Calculated properties

When H_i defect in amorphous Sn-Zn oxide, cation ratio Sn:Zn = 1:1 is calculated with DD-PBE0 (remark: a learned potential made the glass; leaves out levels buried in the valence band), the std. dev. over sites of the occupied H KS level, charge -1 is 0.20 eV.